compound; symmetry; method; remark; result
cubic ScPt3(110)/orthorhombic lead zirconate (001) junction; -; r2SCAN+rVV10; this method failed a lab check: work of separation; work of separation W_sep 1.97 J/m2
rock salt LaTe; Fm-3m; r2SCAN+rVV10; -; "work of adhesion to Mg(0001) (r2SCAN+rVV10) 0.73 J/m2; r2SCAN+rVV10 interfacial energy with Mg(0001) 0.56 J/m2; Wad/W_coh with Mg(0001) (r²SCAN+rVV10) 0.514"